When EuCo2Cd3 (Cmcm) is calculated with PBE+U, the formation energy is 0.08 eV per atom.
When AgCuGa2Se4 (I-4) (+2% (001) biaxial strain) is calculated with DFT-PBEsol (remark: doubtful: the gap is so narrow that the bands may be crossed or inverted), the calculated Eg is 0.03 eV.